{"formula": "BaZn", "sg": "P63/mmc", "case": "(11-20) surface, 11.5 Å film", "xc": "GGA-PBEsol", "work function φ [eV]": 2.74}
{"formula": "Nb3Cd2", "sg": "Fmmm", "xc": "PBEsol+DMFT", "max. long-lived d moment (PM state) [μB]": 0.130, "max. d-shell μ_inst [μB]": 1.779, "quasiparticle mass enhancement": 1.106}
{"formula": "Mo2SnS6", "sg": "P3m1", "case": "P replacing S (PS) (site 5 of 6), sublattice concentration 1/24", "xc": "HSE06+D3(BJ)", "theoretical E_gap (HOMO-LUMO) [eV]": 0.000}
{"formula": "HfNi3Ge2", "sg": "P63/mmc", "case": "(10-10) surface, 10.5 Å film", "xc": "HSE06", "remark": "doubtful: it includes the strain energy of another functional's geometry", "surface energy σ [J/m^2]": 1.77}
{"formula": "La3Pt4Zn3Cd", "sg": "Cm", "xc": "vdW-DF-cx", "remark": "doubtful: it includes the strain energy of another functional's geometry", "energy relative to the composition-weighted average of La3Pt4Zn4 and La3Pt4Cd4 in their Immm forms [meV per atom]": 3.935}
{"formula": "Ni6In2SnSb", "sg": "P2", "case": "Pb substituting for In (site 2 of 2), 1 in 6", "xc": "GGA-PBEsol", "mean density of states in a window of roughly ±0.4 eV centred on EF [states/eV per atom]": 0.601}
{"formula": "MgTi3O6", "case": "(11-20) film, about 8 Å thick (on the ordered crystal's own axes), with N for the outermost O", "xc": "HSE06", "theoretical minimum direct energy gap [eV]": 2.285}
{"formula": "Na3Sr3Sb2Bi(10-10) surface", "sg": "P-62m", "case": "film 7.1 angstroms in thickness", "xc": "HSE06", "surface energy σ [J/m^2]": 0.64}
{"formula": "Al4P3N", "sg": "Pm-3m", "xc": "GGA-PBEsol", "theoretical VBM–CBM gap [eV]": 0.00}
{"formula": "Rb2AgBr3", "sg": "Pnma", "case": "neutral vacancy on the Ag sublattice (VAg), 48-atom supercell", "xc": "GGA-PBEsol", "average outward displacement of the defect's nearest neighbors [angstrom]": 0.162, "maximum host-atom displacement Δr_max [angstrom]": 0.249}
{"formula": "ordered Hf0.8Ti0.2C", "sg": "I4/m", "xc": "r²SCAN", "cell volume per atom [A^3/atom]": 12.1}
{"formula": "Ta2Mo2Si2BC5", "sg": "P3m1", "case": "far pair", "xc": "GGA-PBEsol", "remark": "doubtful: the cells may differ in a second way, such as a distortion that only some of them made, so their differences needn't come from the stated change", "energy of the pair relative to the two isolated defects [eV]": 0.326}